First-principles data

r2SCAN meta-GGA run on InGaZnO4 (amorphous, low density, 4.75 g/cm³), In atom (with a share of the trapped electrons; neighbours O at 2.06, 2.13 and 2.22 Å; nearest metal Zn at 2.92 Å; 5.11 Å from the defect) at interstitial H (charge -1; as a hydroxyl; nearest metals Zn at 2.3 Å, In at 2.6 Å, In at 2.7 Å, In at 2.8 Å and Ga at 2.9 Å) (remark: not checked against measurements; a learned potential made the glass; metals trap two of the electrons, and in HSE06 such forms are almost never as stable as charge +1; includes a lasting rearrangement of the glass; without the cell's charged background, about 0.2 eV higher per unit of positive charge; with the core hole its sign may differ) finished: initial-state In 1s binding-energy shift (relative to its element's mean in the defect-free film) = 0.20 eV, initial-state In 1s binding-energy shift (relative to the same atom without the defect) = -0.38 eV